crystal; space group; method; result
C₁₅H₁₂S₄; #18; r2SCAN with spin–orbit coupling; "SOC-induced valence-band spin splitting 0.00 meV; spin splitting ΔCB 0.00 meV"
ThCu₂K₂Te₄; #12; r2SCAN with spin–orbit coupling; "SOC-induced valence-band spin splitting 0.00 meV; α (VB spin splitting) 0.00 eV Å; spin splitting ΔCB 0.00 meV; spin-splitting strength α in the conduction band 0.00 eV Å"
C₃₈H₃₄N₆; #2; r2SCAN with spin–orbit coupling; "SOC-induced valence-band spin splitting 0.00 meV; α (VB spin splitting) 0.00 eV Å; spin splitting ΔCB 0.00 meV; spin-splitting strength α in the conduction band 0.00 eV Å"
Al₂Si₄O₁₂; #2; r2SCAN with spin–orbit coupling; "SOC-induced valence-band spin splitting 0.00 meV; α (VB spin splitting) 0.00 eV Å; spin splitting ΔCB 0.00 meV; spin-splitting strength α in the conduction band 0.00 eV Å"
Sn₂OsNiNb₂; #122; r2SCAN with spin–orbit coupling; "SOC-induced valence-band spin splitting 5 meV; α (VB spin splitting) 0.23 eV Å; spin splitting ΔCB 0.00 meV"
C₂₄H₈; #36; r2SCAN with spin–orbit coupling; "SOC-induced valence-band spin splitting 0.00 meV; spin splitting ΔCB 0.00 meV"
Tl2HfSi2O7; P21/m; r2SCAN with spin–orbit coupling; "SOC-induced valence-band spin splitting 0.00 meV; α (VB spin splitting) 0.00 eV Å; spin splitting ΔCB 0.00 meV; spin-splitting strength α in the conduction band 0.00 eV Å"
PbC₄NH₅S₂; #2; r2SCAN with spin–orbit coupling; "SOC-induced valence-band spin splitting 0.00 meV; α (VB spin splitting) 0.00 eV Å; spin splitting ΔCB 0.00 meV; spin-splitting strength α in the conduction band 0.00 eV Å"
C₇H₈FNO₂S; #14; r2SCAN with spin–orbit coupling; "SOC-induced valence-band spin splitting 0.00 meV; α (VB spin splitting) 0.00 eV Å; spin splitting ΔCB 0.00 meV; spin-splitting strength α in the conduction band 0.00 eV Å"
C₁₁H₁₈Cl₃N₃O₃; #7; r2SCAN with spin–orbit coupling; "SOC-induced valence-band spin splitting 0.00 meV; spin splitting ΔCB 0.00 meV"
Al₄GaCuSe₈; #111; r2SCAN with spin–orbit coupling; "SOC-induced valence-band spin splitting 0.00 meV; spin splitting ΔCB 0.00 meV; spin-splitting strength α in the conduction band 0.06 eV Å"
GaSeCl; #31; r2SCAN with spin–orbit coupling; "SOC-induced valence-band spin splitting 0.00 meV; α (VB spin splitting) 0.08 eV Å; spin splitting ΔCB 0.00 meV; spin-splitting strength α in the conduction band 0.23 eV Å"
C16H8Br2F4N2; P-1; r2SCAN with spin–orbit coupling; "SOC-induced valence-band spin splitting 0.00 meV; α (VB spin splitting) 0.00 eV Å; spin splitting ΔCB 0.00 meV; spin-splitting strength α in the conduction band 0.00 eV Å"
InCSO₃F₃; #2; r2SCAN with spin–orbit coupling; "SOC-induced valence-band spin splitting 0.00 meV; α (VB spin splitting) 0.00 eV Å; spin splitting ΔCB 0.00 meV; spin-splitting strength α in the conduction band 0.00 eV Å"
SrIn2N2; P63/mmc; r2SCAN with spin–orbit coupling; "SOC-induced valence-band spin splitting 0.00 meV; α (VB spin splitting) 0.00 eV Å; spin splitting ΔCB 0.00 meV; spin-splitting strength α in the conduction band 0.00 eV Å"
CdCa₂Rb₃F₉; #164; r2SCAN with spin–orbit coupling; "SOC-induced valence-band spin splitting 0.00 meV; α (VB spin splitting) 0.00 eV Å; spin splitting ΔCB 0.00 meV; spin-splitting strength α in the conduction band 0.00 eV Å"
AlCaKTe₃; #63; r2SCAN with spin–orbit coupling; "SOC-induced valence-band spin splitting 0.00 meV; α (VB spin splitting) 0.00 eV Å; spin splitting ΔCB 0.00 meV; spin-splitting strength α in the conduction band 0.00 eV Å"
BiRbCl₄; #15; r2SCAN with spin–orbit coupling; "SOC-induced valence-band spin splitting 0.00 meV; α (VB spin splitting) 0.00 eV Å; spin splitting ΔCB 0.00 meV; spin-splitting strength α in the conduction band 0.00 eV Å"
C16H16ClN3O4; P-1; r2SCAN with spin–orbit coupling; "SOC-induced valence-band spin splitting 0.00 meV; α (VB spin splitting) 0.00 eV Å; spin splitting ΔCB 0.00 meV; spin-splitting strength α in the conduction band 0.00 eV Å"
PaLaSr₂As₄; #10; r2SCAN with spin–orbit coupling; "SOC-induced valence-band spin splitting 0.00 meV; α (VB spin splitting) 0.00 eV Å; spin splitting ΔCB 0.00 meV; spin-splitting strength α in the conduction band 0.00 eV Å"
Y3NCl6; P-1; r2SCAN with spin–orbit coupling; "SOC-induced valence-band spin splitting 0.00 meV; α (VB spin splitting) 0.00 eV Å; spin splitting ΔCB 0.00 meV; spin-splitting strength α in the conduction band 0.00 eV Å"
Cs2Hg3Se4; Ibam; r2SCAN with spin–orbit coupling; "SOC-induced valence-band spin splitting 0.00 meV; α (VB spin splitting) 0.00 eV Å; spin splitting ΔCB 0.00 meV; spin-splitting strength α in the conduction band 0.00 eV Å"
Tl₃Ge₂Cl₇; #139; r2SCAN with spin–orbit coupling; "SOC-induced valence-band spin splitting 0.00 meV; α (VB spin splitting) 0.00 eV Å; spin splitting ΔCB 0.00 meV; spin-splitting strength α in the conduction band 0.00 eV Å"
SiP₂Se₆; #146; r2SCAN with spin–orbit coupling; "SOC-induced valence-band spin splitting 42 meV; spin splitting ΔCB 0.00 meV; spin-splitting strength α in the conduction band 0.12 eV Å"
LiSiS2; P2/m; r2SCAN with spin–orbit coupling; "SOC-induced valence-band spin splitting 0.00 meV; α (VB spin splitting) 0.00 eV Å; spin splitting ΔCB 0.00 meV; spin-splitting strength α in the conduction band 0.00 eV Å"
TcKF₈; #129; r2SCAN with spin–orbit coupling; "SOC-induced valence-band spin splitting 0.00 meV; α (VB spin splitting) 0.00 eV Å; spin splitting ΔCB 0.00 meV; spin-splitting strength α in the conduction band 0.00 eV Å"
TaMgBaN₃; #63; r2SCAN with spin–orbit coupling; "SOC-induced valence-band spin splitting 0.00 meV; α (VB spin splitting) 0.00 eV Å; spin splitting ΔCB 0.00 meV; spin-splitting strength α in the conduction band 0.00 eV Å"
GaYTl₂Br₆; #146; r2SCAN with spin–orbit coupling; "SOC-induced valence-band spin splitting 0.00 meV; spin splitting ΔCB 96 meV; spin-splitting strength α in the conduction band 0.41 eV Å"
K2NaAs; P63/mmc; r2SCAN with spin–orbit coupling; "SOC-induced valence-band spin splitting 0.00 meV; α (VB spin splitting) 0.00 eV Å; spin splitting ΔCB 0.00 meV; spin-splitting strength α in the conduction band 0.00 eV Å"
InGaHfCl6; P312; r2SCAN with spin–orbit coupling; "SOC-induced valence-band spin splitting 8 meV; spin splitting ΔCB 140 meV"
C5H2Br2S3; P21/c; r2SCAN with spin–orbit coupling; "SOC-induced valence-band spin splitting 0.00 meV; α (VB spin splitting) 0.00 eV Å; spin splitting ΔCB 0.00 meV; spin-splitting strength α in the conduction band 0.00 eV Å"
BiCa₃Sb; #59; r2SCAN with spin–orbit coupling; "SOC-induced valence-band spin splitting 0.00 meV; α (VB spin splitting) 0.00 eV Å; spin splitting ΔCB 0.00 meV; spin-splitting strength α in the conduction band 0.00 eV Å"